Simulation summary

InGaZnO$_4$ in the amorphous phase, Ga atom (bonded to 5 O; to 4 O without the defect; 3.57 Å from the defect) at interstitial H (charge -1; as H on metal; nearest metals Zn at 1.7 Å, Ga at 1.7 Å, Ga at 3.1 Å, In at 3.4 Å and In at 3.4 Å) by LAK on r²SCAN geometries (remark: such values missed their lab check; a learned potential made the glass; usually not the lowest form at this charge; includes a lasting rearrangement of the glass) -> ⁷¹Ga quadrupole coupling C_Q (eQV_zz/h) -15.3 MHz